Calculations on Si7Ge9 in P3m1 (+2.4% uniaxial strain along [0001], other dimensions held) with GW (G0W0 from r2SCAN) yield a calculated smallest direct gap of 1.165 eV. Calculations on Ga<sub>3</sub>BN<sub>2</sub>P<sub>2</sub> in P-4m2 (keeping the Al<sub>3</sub>BN<sub>2</sub>P<sub>2</sub> lattice) with sX-LDA yield a calculated smallest direct gap of 0.748 eV. With DFT-HSE06, we obtain for ScAlN<sub>2</sub> in R-3m ((0001) plane strained biaxially by +1%) a calculated smallest direct gap of 2.777 eV. Calculations on K<sub>2</sub>MgGeSe<sub>4</sub> in I-42m ((110) plane strained biaxially by +3.6%) with RS-DDH yield a calculated smallest direct gap of 3.436 eV. With DFT-HSE06, we obtain for ScAl<sub>3</sub>N<sub>4</sub> in P3m1 ((0001) plane strained biaxially by +0.5%) a calculated smallest direct gap of 4.258 eV. With WC, we obtain for ZnCd4SSe4 in Imm2 a calculated smallest direct gap of 0.486 eV. With GLLB-SC, we obtain for Na2TaBiO6 in R3 (+1.6% biaxial strain in the (0001) plane, other dimensions held) a calculated smallest direct gap of 2.931 eV. With DFT-HSE06, we obtain for Pb<sub>6</sub>HfO<sub>8</sub> in Fm-3m a calculated smallest direct gap of 0.818 eV.